Calculated properties

Within a mean-field microkinetic model on optB88-vdW//rev-vdW-DF2 (worse than guessing on published processes), thermal TiI₄/SiH₂Cl₂ ALD of TiSi₂ on C54-TiSi₂(131) with Si/Ti termination (a < b < c setting) (doses: 10 Pa for 2 s then 100 Pa for 10 s, with 5 s purges) (remark: this model missed its lab check; some by-products' volatility is assumed; saturation is unsure, as dense layers rebuild the surface) is found to have a minimum ALD-window substrate temperature (50–400 °C scanned) of 300 °C and a highest temperature of the ALD window, scanned from 50 to 400 °C of 400 °C.

Within a mean-field microkinetic model on rev-vdW-DF2 (worse than guessing on published processes), thermal ALD Co from Co(Me-amd)2 with successive O₂ and CH₃OH exposures on Co(0001) (doses: 10 Pa for 2 s then 100 Pa for 10 s then 100 Pa for 10 s, with 5 s purges, Me-amd: N,N'-dimethylacetamidinate) (remark: this model missed its lab check; may miss an oxide, with no Hubbard U; the model has no sink for the precursor's carbon, so any that stays limits growth; saturation is unsure, as dense layers rebuild the surface; rests on which adsorbates are assumed to crowd each other; the precursor may go on decomposing, so the real window may end far lower; the film may be impure) is found to have a minimum ALD-window substrate temperature (50–400 °C scanned) of 275 °C.

Within a mean-field microkinetic model on r2SCAN+rVV10//rev-vdW-DF2 (worse than guessing on published processes), thermal ALD of Rh on Rh(211) using Rh(acac)3 and O₂ (doses: 10 Pa for 2 s then 100 Pa for 10 s, with 5 s purges, acac: acetylacetonate) (remark: this model missed its lab check; every site acts as a step edge in the model; the model has no sink for the precursor's carbon, so any that stays limits growth; crowding rests on a rough rule; saturation is unsure, as dense layers rebuild the surface; the slab's lower magnetic state isn't used) is found to have a minimum ALD-window substrate temperature (50–400 °C scanned) of 175 °C.

thermal ALD of Cu on Cu(111) from Cu(P(CH3)3)Cp, then O3 (doses: 10 Pa for 2 s then 100 Pa for 10 s, with 5 s purges) was studied in a mean-field microkinetic model on optB88-vdW//rev-vdW-DF2 (worse than guessing on published processes) (remark: this model missed its lab check; the growth of metal is probably false, as such processes give oxides; the precursor already loosens a ligand as it lands; the model has no sink for the precursor's carbon, so any that stays limits growth; saturation is unsure, as dense layers rebuild the surface; the window has gaps), where its minimum ALD-window substrate temperature (50–400 °C scanned) equals 200 °C.